Calculated properties

PBEsol on rescaled r2SCAN geometries predicts that interstitial bromine in dititanium nitride (Ti₂N) in #136 (HBr/H₂ atmosphere at 1 bar per gas, in the absence of compound formation) (remark: not checked against measurements) has a base-10 logarithm of the solid solubility of bromine at 100 °C in atoms per matrix atom of -60.3, a base-10 logarithm of the solid solubility of bromine at 400 °C in atoms per matrix atom of -35.7 and a base-10 logarithm of the solid solubility of bromine at 800 °C in atoms per matrix atom of -24.2.